largely disordered PbW on an a-ZrO2 substrate, with 2 O/nm² at the interface
functional: r²SCAN
remark: a learned potential made the glass
work function of the parted electrode: 4.311 eV
unrelaxed work of separation: 1.324 J/m²

Y2O3(110)/K3AuO(110) heterointerface
functional: r2SCAN+rVV10 with HSE06 band edges
valence offset (film less substrate): -0.93 eV
conduction offset (film less substrate): 3.34 eV

Si2N2O(110)–CuPd(110) interface
functional: r2SCAN+rVV10
spacing: 1.77 Å

Ba3SiO5(110)/B6O(01-12) heterointerface
functional: r2SCAN+rVV10 with HSE06 band edges
valence offset (film less substrate): -1.57 eV
conduction offset (film less substrate): 0.56 eV